DFT (r2SCAN) predicts that neutral hydrogen at an interstitial site (Hᵢ) in Ga₂CdO₄ [P4̄2m, tetragonal] (28-atom cell, μ_i = μ_i(pure element)) (remark: doubtful) has a formation energy E_f of 0.3 eV.
r2SCAN+D3(BJ)-ATM gives a neutral lanthanum-on-hafnium antisite (La_{Hf}) in Rh₂HfLa [P4/mmm, tetragonal] (32-atom cell, μ_i = μ_i(pure element)) a formation energy E_f of 1.2 eV.
DFT (r2SCAN) gives a neutral tin-on-silicon antisite (Sn_{Si}) (site 5 of 7) in SnGe₄Si₇ [P3m1, trigonal] (36-atom cell, μ_i = μ_i(pure element)) a formation energy E_f of 0.3 eV.
optB88-vdW gives a neutral S vacancy in ScPd5S [P4/mmm] (28-atom cell, from the pure elements) (remark: doubtful: it includes the strain energy of another functional's geometry) a formation energy E_f of 1.1 eV.